First-principles data

GeC (P6$_3$/mmc) (NiAs-type before relaxation) was studied in r2SCAN+D3(BJ), where its DOS near E$_F$ (about ±0.2 eV) equals 0.220 states/eV per atom, its average electron speed at the Fermi level equals 6.801 10⁵ m/s and its energy difference ΔE with respect to the P63/mmc phase equals 521.6 meV/atom.